Calculated properties

With r²SCAN, we obtain for the Σ27 (552)[1-10] symmetric tilt grain boundary in bcc W (remark: not checked against measurements) a work of separation, W_sep of 4.83 J m⁻².
With RPBE, we obtain for the Σ11 (554)/(-1-18)[1-10] asymmetric tilt grain boundary in bcc Nb (remark: not checked against measurements) a work of separation, W_sep of 3.24 J m⁻².